First-principles data

compound	system	theory	remark	result
otherwise H-terminated Si(111)	reaction SiH2Cl2(g) → SiHCl2* + H* (dissociative adsorption) at two neighbouring top atoms (bare Si and bare Si), cell cross-section 1.15 nm² parallel to the surface	transition-state theory on rev-vdW-DF2//r²SCAN+rVV10	r2SCAN+rVV10 missed its lab check on barriers	log10 of the number of barrier crossings per second per free site from the gas at 1 Torr, 400 °C 4.5; log10 of the number of barrier crossings per second per free site from the gas at 1 Torr, 600 °C 4.0; log10 of the number of barrier crossings per second per free site from the gas at 1 Torr, 800 °C 3.7; log10 of the number of barrier crossings per second per free site from the gas at 1 Torr, 1000 °C 3.5
α-cristobalite SiO2(101) with 4.9 single silanols per nm²	reaction O-Ru(C5H5)* + H2O → O-Ru(OH)* + CpH (co-reactant's ligand exchange; following O-H* + RuCp2 → O-Ru(C5H5)* + CpH; the grafted Ru is bonded to one O and one OH of the surface), 1.63 nm² cell	transition-state theory on ωB97M-V//r²SCAN+rVV10	r2SCAN+rVV10 missed its lab check on barriers; a lower path may exist; a spin crossing wasn't calculated; the products lie above the transition state	log10 of the number of barrier crossings per second per free site from the gas at 1 Torr, 200 °C -7.7; log10 of the number of barrier crossings per second per free site from the gas at 1 Torr, 300 °C -6.2; log10 of the number of barrier crossings per second per free site from the gas at 1 Torr, 400 °C -5.1; log10 of the rate constant in s⁻¹ from the adsorbed state at 100 °C -10.7; log10 of the rate constant in s⁻¹ from the adsorbed state at 200 °C -5.9; log10 of the rate constant in s⁻¹ from the adsorbed state at 300 °C -2.9